WC run on Cu6NiPt(010) surface (C2/m), slab thickness = 9.1 Å (remark: doubtful: it includes the strain energy of another functional's geometry) finished: surface energy = 2.19 J/m2
r²SCAN run on YLa4Se5(110) surface (I4/mmm), slab thickness = 8.9 Å finished: surface energy = 0.52 J/m2
LDA run on BaCoRhGe2 (I-4m2), (100) surface, 6.1 Å film (remark: doubtful: it includes the strain energy of another functional's geometry) finished: surface energy = 1.42 J/m2
LDA run on Sn2MgSb2(100) surface (Cmc21), slab thickness = 9.5 Å (remark: doubtful: it includes the strain energy of another functional's geometry) finished: surface energy = 0.51 J/m2
HSE run on Al2AgAu2La(11-20) surface (P-3m1), slab thickness = 11.0 Å (remark: doubtful: it includes the strain energy of another functional's geometry) finished: surface energy = 1.11 J/m2
HSE run on Al3NiMn2(110) surface (P4/mmm), slab thickness = 7.8 Å (remark: doubtful: it includes the strain energy of another functional's geometry) finished: surface energy = 1.35 J/m2
HSE run on LuCsTe2(11-20) surface (P63/mmc), slab thickness = 6.6 Å finished: surface energy = 0.41 J/m2
r²SCAN run on InZnVF6 (P312), (11-20) surface, 8.0 Å film finished: surface energy = 0.34 J/m2
GGA-PBEsol run on Ti5VRh6 (Immm), (001) surface, 18.1 Å film finished: surface energy = 2.42 J/m2
r²SCAN run on ordered PbS0.25Se0.75(010) surface (C2/m), slab thickness = 10.7 Å finished: surface energy = 0.45 J/m2
r²SCAN run on RuHfPb2O6(100) surface (I4/m), slab thickness = 11.3 Å finished: surface energy = 1.22 J/m2
LDA run on ordered AlAs0.4Sb0.6(11-20) surface (R3m), slab thickness = 8.4 Å (remark: doubtful: it includes the strain energy of another functional's geometry) finished: surface energy = 0.71 J/m2